Computed values

Task: estimate the PBEsol on HSE06 geometries result for Sb on the La site (Sb_La) in A-type lanthanum oxide (charge -1, spin 1/2, about Cs symmetry, nucleus: La with 7 O at 2.36 to 2.79 Å, 3.48 Å from the atom with the most spin, mean of 2 alike) (remark: this charge is never the stable one; the isotropic part lacks core polarization).
Answer: ¹³⁹La isotropic hyperfine coupling constant 10.4 MHz and axial component T of the ¹³⁹La A-tensor (A∥ = a_iso + 2T) 4.56 MHz